Compound & Space group & System & Functional & Longest Cd bond length in the first coordination shell [Å] & ε⊥ (normal to the (001) plane) [%] \\
\hline
ZnCd4Te5 & Imm2 & -4.5% biaxial strain in the (001) plane & DFT (PBE) & 2.850 & 5.445 \\